We ran HSE12 on HfZr2Se3Te3 in P3m1 and found that its electronic density of states near the Fermi level (within about 0.4 eV) is 0.103 states/eV per atom. We ran AM05 on a neutral platinum vacancy (VPt) (5-fold site) in Sr₂Pt₃InGe₄ in P4̄m2 (30-atom cell) and found that its electronic density of states near the Fermi level (within about 0.4 eV) is 0.417 states/eV per atom. When substitutional oxygen on the sulfur site (OS) in ZrS in P4/nmm (1 in 16) is calculated with hybrid DFT (HSE06), the electronic density of states near the Fermi level (within about 0.4 eV) is 0.492 states/eV per atom. We ran DFT (r2SCAN) on Al substituting for Mg in Mg2NiCu3 in R-3m (1 in 8) and found that its electronic density of states near the Fermi level (within about 0.4 eV) is 0.375 states/eV per atom. We ran r2SCAN+SOC on Sc₂Rh₄ZnIn in C2/m and found that its electronic density of states near the Fermi level (within about 0.4 eV) is 0.332 states/eV per atom. When Ca4Bi2Sb in I-42d is calculated with DFT (LDA), the electronic density of states near the Fermi level (within about 0.4 eV) is 0.612 states/eV per atom. When a neutral rhodium-on-silicon antisite (RhSi) in Ti₂Rh₅Si in Pbam (32-atom cell) is calculated with hybrid DFT (HSE06), the electronic density of states near the Fermi level (within about 0.4 eV) is 0.376 states/eV per atom. When HfZrTaSi₆ in P2 is calculated with DFT (r2SCAN), the electronic density of states near the Fermi level (within about 0.4 eV) is 0.260 states/eV per atom.